Formula; Space group; System; Theory; Remark; Result
amorphous oxide with a metal composition of In:Ga:Zn = 1:1:2; -; "O atom (bonded to 2 In and 1 Ga; 3.19 Å from the defect) at an O vacancy (charge +2; the missing O was bonded to 1 In, 1 Ga and 2 Zn; nearest metals Zn at 2.4 Å, In at 2.5 Å, Zn at 2.7 Å, Zn at 2.9 Å and Ga at 3.0 Å)"; r2SCAN; "not checked against measurements; a learned potential made the glass; includes a lasting rearrangement of the glass; without the cell's charged background, about 0.2 eV higher per unit of positive charge; with the core hole its sign may differ"; "initial-state contribution to the O 1s binding energy shift from the average over O atoms in the defect-free film -0.83 eV; initial-state chemical shift of the O 1s XPS binding energy from the same atom's defect-free value 0.24 eV"
product complex of the gas-phase reaction Hf(CH3O)(MeCp)2(CH3) + SiH3OH → Hf(OSiH3)(MeCp)2(CH3) + CH3OH; -; "singlet; second reactant: a molecular model of a lone silanol, in its smallest model; surface modeled: silica"; ωB97X-D3(BJ); -; "entropy change from the isolated reactants at 298 K and 1 bar -168.7 J/(mol K); overall charge on the first reactant's atoms by Hirshfeld (stockholder) partitioning 0.16 e"
zinc blende SiGe; F-43m; point defect Ge_i, an ordered alloy, charge +1, spin 1/2, about Cs symmetry, nucleus: Ge with 4 Ge at 2.44 to 2.60 Å and 1 Si at 2.47 Å, part of the defect, 2.47 Å from the atom with the most spin; r²SCAN on HSE06 geometries; "this charge is never the stable one; the isotropic part lacks core polarization"; "a_iso(⁷³Ge) -36.0 MHz; uniaxial part (A∥ − A_iso)/2 of the Ge-73 hyperfine tensor -1.41 MHz"
amorphous In-Zn oxide (In:Zn = 1:3); -; In atom (bonded to 6 O at 2.10 to 2.31 Å), defect-free, quenched sample 2; LAK on r²SCAN geometries; "such values missed their lab check, which had only other elements; a learned potential made the glass"; nuclear quadrupole interaction constant C_Q(¹¹⁵In) 156 MHz